DFT results

crystal  symmetry  case  observed  functional  remark  result
GaAl2BN4  Pm  neutral boron vacancy defect, 32-atom simulation cell  -  rev-vdW-DF2  -  total spin magnetic moment of the cell 0.999 μ_B; highest spin moment of any atom 0.214 μ_B
orthorhombic NiGe  Pnma  (001) surface, 5.7 Å film  -  PET-MAD-S 1.6 (machine-learned potential)  -  E_surf 1.48 J/m^2
β-tin Si  I41/amd  (001) surface, 9.8 Å film  -  SCC-DFTB (tight binding)  -  density of states N(E) averaged over approximately E_F ± 0.2 eV 0.435 states/eV per atom
ordered Sn0.25Si0.25Ge0.5  C2/m  (100) surface, H-terminated 20.5 Å slab  -  SCAN  -  CBM depth below vacuum 4.24 eV
rocksalt NbC  -  molybdenum substitutional on niobium, 1-in-16 replacement  -  PBEsol  -  density of states N(E) averaged over approximately E_F ± 0.4 eV 0.369 states/eV per atom
B3 MgSe  -  (110) surface, 12.6 Å slab  bulk MgSe (zinc blende, F-43m): band gap = 4.05 eV (300 K)  HSE06@PBE  -  calculated minimum direct band gap 3.675 eV
In4SbAsP2  P-42m  -  -  PBE+D3(BJ)  doubtful  Voigt–Reuss–Hill shear modulus 20.71 GPa; Young's modulus (Voigt–Reuss–Hill average) 55.16 GPa; Voigt-Reuss-Hill Poisson ratio ν_VRH 0.332; H_V (empirical estimate) 3.128 GPa; v_L (polycrystal) 3.986 km s⁻¹; aggregate shear-wave velocity V_S 2.001 km s⁻¹
Cu3In2AlO6  C2/m  neutral oxygen vacancy defect (next to 2 Al, 1 Cu and 1 In), 36-atom simulation cell  -  PBEsol  -  calculated largest spacing between adjacent energy levels near the Fermi level 1.178 eV; calculated E_LUMO − E_HOMO 1.178 eV
BAl3N4  Cm  -  -  PET-OMAD-S (machine-learned potential)  -  heat of formation -1.25 eV/atom
BiSbSTe2  C2/m  -  -  PET-OMat-S+D3(BJ) (machine-learned potential)  -  bulk modulus B_0 36 GPa
ZrTiN  Cmmm  -  -  PET-MAD-S 1.6 (machine-learned potential)  -  volume 14.2 Å3/atom
IrPtSi2  P21/m  -  -  MACE-MPA-0 (machine-learned potential)  -  Voigt–Reuss–Hill shear modulus 91.20 GPa; Young's modulus (Voigt–Reuss–Hill average) 238.7 GPa; Voigt-Reuss-Hill Poisson ratio ν_VRH 0.309; v_L (polycrystal) 5.161 km s⁻¹; aggregate shear-wave velocity V_S 2.714 km s⁻¹; Debye temperature Θ_D from the average sound velocity 367.5 K
α-Si3N4  -  -  formation enthalpy = -850.9 kJ/mol (α)  r2SCAN  doubtful: it includes the strain energy of another functional's geometry  heat of formation -1.33 eV/atom
YScCl6  R3  -  -  PBE+D3(BJ)  -  volume 27.3 Å3/atom
SnSi4C3Ge2  P3m1  (11-20) surface, 6.9 Å slab  -  PW91  doubtful: it includes the strain energy of another functional's geometry  E_surf 0.55 J/m^2
Se  P3121  -  band gap = 1.74 eV  PBEsol+D3(BJ)  -  calculated largest spacing between adjacent energy levels near the Fermi level 0.410 eV; calculated E_LUMO − E_HOMO 0.410 eV
NbSn2S6  P-3m1  -  -  LDA  -  density of states N(E) averaged over approximately E_F ± 0.4 eV 0.238 states/eV per atom
ordered Ga0.25Al0.75N  Cm  (010) surface, 6.3 Å slab  -  MACE-MPA-0 (machine-learned potential)  -  E_surf 1.94 J/m^2
SrPbZrTiO6  I-4  (100) surface, 8.6 Å slab  -  revPBE  -  E_vac − E_VBM 5.50 eV
Y2Sc3N5  C2/m  oxygen substitutional on nitrogen (next to 3 Sc and 3 Y), 1-in-15 replacement  -  SevenNet-l3i5+D3(BJ) (machine-learned potential)  -  substitution energy E_sub -3.20 eV
delafossite LaCuO2  R-3m  neutral copper vacancy defect, 32-atom supercell, referenced to the pure elements  -  PBE  -  defect formation enthalpy ΔH_f 1.44 eV
Li2AgCl3  Immm  (010) surface, 5.2 Å slab  -  revPBE  doubtful: it includes the strain energy of another functional's geometry  E_surf -0.04 J/m^2
3R-MoSSe  R3m  nanosheet, 3L  -  r2SCAN  -  directional harmonic mean hole mass ⟨1/m_h*⟩⁻¹ 0.935 m₀
ordered ScAuSn0.75Ge0.25  P-43m  -  -  PBEsol  -  bulk modulus B_0 103 GPa
w-InN  -  (11-20) surface, 10.6 Å slab  InN (P63mc): electron affinity = 5.8 eV (approximate value)  PBE  -  CBM depth below vacuum 4.93 eV
Sr  -  thin film exposing the (10-10) face, ~7 Å thick, outermost Sr replaced by Ba  -  vdW-DF2  -  calculated VBM–CBM gap 0.00 eV
Cs2AgInCl6 double perovskite  Fm-3m  -  -  HSE06@PBE  -  calculated VBM–CBM gap 2.24 eV
La2YScO6  Pm  -  -  PBEsol  doubtful: it includes the strain energy of another functional's geometry  heat of formation -3.49 eV/atom
V6FeNi  Pm-3  chromium substitutional on iron, 1-in-4 replacement  -  PBE  -  a-axis lattice constant 4.666 Å; average bond length at the dopant site (12 nearest neighbors) 2.609 Å; relative change in volume per atom 0.541 %
Nb4NiSi  P4/mcc  -  -  SevenNet-0 (machine-learned potential)  -  volume 16.2 Å3/atom
YAuSn  P63mc  -  -  PBE  -  heat of formation -0.84 eV/atom
ordered AlP0.25As0.5Sb0.25  Cm  -  -  PBE  doubtful: it includes the strain energy of another functional's geometry  heat of formation -0.40 eV/atom